DFT results

In2Al5GaTe2Se2S4 [Cm] by HSE06+D3 → formation energy referenced to the Cm phases of In2Al5GaTe4S4 and In2Al5GaSe4S4 -0.450 meV atom⁻¹
LiIrBi2O6 [R3] by vdW-DF-cx → density of states within about 0.4 eV of the Fermi energy 0.466 states/eV per atom
Pd2NiTe2 [Ibam], (010) facet, 22.5 Å thick film by r²SCAN+rVV10 → density of states within about 0.2 eV of the Fermi energy 0.542 states/eV per atom
Sc2NiIn8 [P4/mmm], neutral B in an interstitial position, periodic cell with 33 atoms by PBEsol → density of states within about 0.4 eV of the Fermi energy 0.409 states/eV per atom
FePd7 [Fm-3m] by r2SCAN → unit-cell parameter a 7.775 Å
LiCrSe2 [P-3m1], (10-10) facet, 9.5 Å thick film by HSE06 → electron affinity (EA) 5.04 eV
ZrSe2Br2 [P-1], 2D sheet, layer number N = 1 by LDA → electron affinity (EA) 4.71 eV
LaZn2GaGe [Cmme], Sb substituting for Ge, 1 in 6 by SOGGA → density of states within about 0.4 eV of the Fermi energy 0.305 states/eV per atom